α-cristobalite SiO₂(101) surface with 2.4 OSi(CH3)3 and 2.4 OH groups per nm², C atom (in a molecule with no bond to the surface; bonded to 2 C and Si) of intact adsorbed SiPh(OMe)3, areal coverage of 0.61 per square nanometer by r²SCAN on r²SCAN+rVV10 geometries (remark: one of several forms of this termination) → ground-state Bader charge of C -0.62 e, Bader charge on C in the core-hole state, including the charge of the hole -1.50 e, increase in the adsorbate's Bader electron population with the core hole (an overestimate of the charge transfer) 0.05
F-terminated m-HfO₂(1̄11) (18.3 F nm⁻²), C atom (bonded to 2 F and C; one of 2 alike) of intact adsorbed hexafluorobutadiene, areal coverage of 0.76 per square nanometer by r²SCAN on r²SCAN+rVV10 geometries (remark: the surface is metastable, as it has a lower form) → ground-state Bader charge of C 1.09 e, Bader charge on C in the core-hole state, including the charge of the hole 0.30 e, increase in the adsorbate's Bader electron population with the core hole (an overestimate of the charge transfer) 0.05, CLS_max − CLS_min for C 1s over like atoms (initial state) 0.32 eV
hydroxylated monoclinic ZrO2(-111), with 4.5 bridging OH per nm², C atom (bonded to 3 H and C; one of 2 alike) of intact adsorbed ZnEt2, coverage 0.75 per nm² by r²SCAN on r²SCAN+rVV10 geometries (remark: a bond of the surface opens) → ground-state Bader charge of C 0.09 e, Bader charge on C in the core-hole state, including the charge of the hole -1.06 e, increase in the adsorbate's Bader electron population with the core hole (an overestimate of the charge transfer) 0.11, CLS_max − CLS_min for C 1s over like atoms (initial state) 0.22 eV